Calculations on the Co(iPr-DAD)2/purge/SiHCl₃/purge/H₂/purge cycle for thermal ALD of CoSi on Co/Si-terminated CoSi(100) (doses: 10 Pa for 2 s then 100 Pa for 10 s then 100 Pa for 10 s, with 5 s purges, iPr-dad: 1,4-diisopropyl-1,4-diazabutadiene) with a mean-field microkinetic model on rev-vdW-DF2 (worse than guessing on published processes) (remark: this model missed its lab check; growth from the precursor alone may be false; the model has no sink for the precursor's carbon, so any that stays limits growth; some by-products' volatility is assumed; self-limited growth) yield a net number of Co atoms deposited per unit area per cycle at 300 °C of 1.3 atoms/nm², a net number of Si atoms deposited per unit area per cycle at 300 °C of 1.3 atoms/nm², a net number of Co atoms deposited per unit area per cycle at 400 °C of 1.3 atoms/nm² and a net number of Si atoms deposited per unit area per cycle at 400 °C of 1.3 atoms/nm².